Calculated properties

monoclinic Ca₂Au₂AsP in C2/m / rev-vdW-DF2 / V/N: 22 Å³/atom
tetragonal W₂Cu₃Zn in P4/mmm, lattice parameters set to W₂Ir₃Zn values / HISS / density of electronic states g(E) within roughly 0.2 eV on either side of the Fermi level: 0.319 states/eV per atom